Calculated properties

When BaZrTe₆ (space group Amm2, no. 38) (-1.5% equibiaxial strain in (001)) is calculated with PBE+D3(BJ), the atomic volume is 30 Å3/atom.
When a two-dimensional (2D) nanosheet of GeScSbTe₄ is calculated with GGA-PBE, the average nearest-neighbor distance is 2.948 Å, the thickness between the outermost atoms is 10.60 Å, the cell parameter a is 4.236 Å and the mean distance d_avg of the 6 nearest atoms from the Sc site is 2.974 Å.
We ran r2SCAN+D3(BJ) on ordered Ge₀.₂₅Si₀.₇₅O₂ (space group P3, no. 143) (at 3 gigapascals) and found that its orientationally averaged effective hole mass (harmonic average) is 1.867 m_0.
We ran GGA-PBE on rutile germanium oxide (space group P4₂/mnm, no. 136) and found that its calculated Eg (direct) is 1.240 eV. When it is measured, the band gap is 4.6 eV (rutile).
When ordered In₀.₂₅Ga₀.₂₅Al₀.₅P (space group Cm, no. 8) is calculated with GGA-PBEsol, the average electron effective mass is 0.33 m_0.
When ordered AlP₀.₆As₀.₄ (space group R3m, no. 160) is calculated with PET-OMat-S (machine-learned potential), the ΔHf is -0.6 eV per atom.
We ran revTPSS on Ir2PtNi (space group Pmmm) and found that its mean density of states in a window of roughly ±0.2 eV centred on EF is 1.264 states/eV per atom and its ⟨vF⟩ is 3.052 10⁵ m/s.
We ran PBE0 on Ga₆P₄AsSb (space group Cm, no. 8) and found that its calculated Eg (direct) is 1.636 eV.
When rubidium germanium tribromide (space group Pm3̄m, no. 221) (in the RbSnBr₃ lattice) is calculated with DFT-LDA, the bulk modulus B0 is 12 GPa.
We ran SevenNet-0 (machine-learned potential) on HfTi3S8 (space group P-4m2) and found that its atomic volume is 18 Å3/atom.
We ran GFN1-xTB (tight binding) on Nb (space group Im-3m) and found that its bulk modulus B0 is 100 GPa. As measured, it has a bulk modulus of 170.3 GPa (bcc, polycrystal, 298 K).
We ran GGA-PBE on CoPdGeSi (space group Pmn2₁, no. 31) (in the CoNiGeSi lattice) and found that its mean density of states in a window of roughly ±0.2 eV centred on EF is 0.268 states/eV per atom.
When ordered Mg₀.₂₅Cd₀.₂₅Zn₀.₅Se (space group Amm2, no. 38) is calculated with HSE06@PBE, the calculated Eg is 2.2 eV.
We ran GGA-PBE on Mg₂Zn₂Si₄P₃N₅ (space group P1, no. 1) (under uniaxial strain of -1% in the [100] direction) and found that its cell parameter a is 5.306 Å, its unit-cell parameter b is 6.012 Å, its unit-cell edge length c is 6.923 Å, its crystal density is 3.420 g/cm3, its average nearest-neighbor distance is 1.942 Å and its shortest bond length from P to its first coordination sphere is 2.219 Å.
We ran GGA-PBE on beta-tungsten diphosphide and found that its longest P bond length in the first coordination shell is 2.169 Å.
When Sr₂ZnP₂ (space group Ibam, no. 72) is calculated with PBE+D3, the ΔHf is -1.0 eV per atom.